Computed values

At the ωB97M-V//PBE0-D3(BJ) level, gaseous TiCl3 shows a ground-state spin multiplicity of 2.
According to ωB97M-V//ωB97X-D3(BJ), gaseous ReOBr⁺ (cation of: bromooxorhenium) has a ground-state spin multiplicity of 4.
According to ωB97M-V//ωB97X-D3(BJ), gaseous NbOF2⁺ (cation of: difluorooxoniobium) has a ground-state spin multiplicity of 1.
According to ωB97M-V//ωB97X-D3(BJ), gaseous WCp(NO)⁺ (cation of: (cyclopentadienyl)(nitrosyl)tungsten) (remark: spin-contaminated) has a ground-state spin multiplicity of 2.
According to ωB97M-V//PBE0-D3(BJ), gaseous IrCp(chd) (chd: 1,3-cyclohexadiene) has a ground-state spin multiplicity of 1.
According to ωB97M-V//PBE0-D3(BJ), gaseous Fe(CO)4(SMe2) has a ground-state spin multiplicity of 1.
At the ωB97M-V//ωB97X-D3(BJ) level, gaseous NbCl⁺ (cation of: niobium monochloride) shows a ground-state spin multiplicity of 4.
According to ωB97M-V//ωB97X-D3(BJ), gaseous MnBr3⁻ (anion of: manganese tribromide) has a ground-state spin multiplicity of 6.